Computed values

1. first transition state in the aqueous oxidation of the Si-Si bond of SiH3-SiH3 (a cluster model of silicon) by HO2⁻, 6 further explicit waters, etchant at 1 mol/L, multistep oxidation; at this point: Si-O forms: ωB97M-V/SMD//B3LYP-D4 Wiberg index of the scissile Si–Si bond to the leaving group 1, intrinsic atomic orbital partial charge on the central silicon atom 0.38 e, q_IAO(leaving Si) 0.44 e